Calculated properties

crystal & symmetry & case & theory & remark & conduction band minimum below the vacuum level [eV] & measured \\
\hline
Al₂AsSb(112̄0) & No. 160 & 10.5 Å thin film & PBE & - & 4.49 & - \\
2H-zinc sulphide(101̄0) & - & 13.1 Å thin film & HSE06@PBE & - & 3.36 & ZnS (phase not stated): electron affinity 3.9 eV (300 K) \\
YScInN₃(112̄0) & No. 156 & 10.1 Å thin film & PBE & - & 2.69 & - \\
Ag₂LiCl₂Br(112̄0) & No. 156 & 7.7 Å thin film & PBEsol & - & 4.07 & - \\
YSc₂InN₄(100) & No. 119 & 9.3 Å thin film & PBE & - & 2.42 & - \\
Ba₃Cd₂As₄(010) & No. 12 & 4.7 Å thin film & RPBE & - & 1.65 & - \\
GaAlO₃ & - & (100)-oriented film, roughly 12 angstroms thick, using the ordered phase's crystallographic axes & PBE & - & 3.57 & - \\
MgPbO₂ & No. 99 & two-dimensional (2D) nanosheet, 2-layer slab & LDA & doubtful & 2.06 & - \\